Simulation summary

compound  space group  method  volume [Å³ per atom]
Sc3HfZr2Ru3Ir3  Imm2  PET-OMat-S (machine-learned potential)  17